DFT results

Crystal  Symmetry  Case  Functional  Remark  Calculated bandgap [eV]
AlGaTe₃  R32, #155  -  DFT (LDA)  -  0.00
HMgPRa  P3m1, #156  +0.5% isotropic strain within the (0001) plane  HSEsol  -  2.58
W2SnS3Se3  Cm  -  DFT-r2SCAN  -  0.46
K2LaYO4  P2/m  +1.12% shear strain between [010] and [001]  DD-RSH-CAM  -  6.84
BLi₂N₂Na  I4/mmm, #139  -  HSEsol  -  3.39
Al₃Bi₂Ga₃P₄  Pmm2, #25  in the Ga₃Al₃P₄Sb₂ lattice  DFT-HSE06  -  0.81
Cd2Hg2Se2STe  Pm  -  B3PW91  doubtful: the run may have ended in a false, metastable or unconverged electronic or spin state  0.36
CaPZn₂  Cm, #8  -  DFT-r2SCAN  doubtful  0.00